Simulation summary

Task: estimate the r2SCAN+rVV10 result for the etch step CF4(g) → CF2 (on 1 N) + 2 F (each on 1 Si), with the surface's Si-N formed (CF4 breaking its C-F bond) on bare (0001) surface of β-Si₃N₄ (1.50 nm² cell) (remark: the surface is metastable, as it has a lower form).
Answer: TS Bader partial charge on the reacting Si atom 3.05 e, TS Bader partial charge on the reacting N atom -2.26 e, TS Bader partial charge on the reacting C atom 2.38 e and TS Bader partial charge on the reacting F atom -0.85 e

Q: What does r2SCAN+rVV10 give for the reaction O-SiHCl2* + H2O → O-SiCl2(OH)* + H2 (co-reactant's ligand exchange; following O-H* + SiHCl3 → O-SiHCl2* + HCl; the grafted Si is bonded to one O of the surface) on low-cristobalite SiO₂(101) carrying 4.9 single (Q³) SiOH groups per 100 Å² (1.63 nm² cell) (remark: charges from the smooth valence density)?
A: The Bader charge Q_B (reacting Si, TS) is 3.04 e.

Q: What does r2SCAN+rVV10 give for the etch step CCl4(g) → CCl3 (on 1 Si) + Cl (on 1 Si), where the CCl3 is held only through its Cl, with no bond from its C to the surface (CCl4 breaking its C-Cl bond) on bare 4H-SiC(11-20) (1.07 nm² cell)?
A: The TS Bader partial charge on the reacting Si atom is 2.90 e and the TS Bader partial charge on the reacting Cl atom is -0.51 e.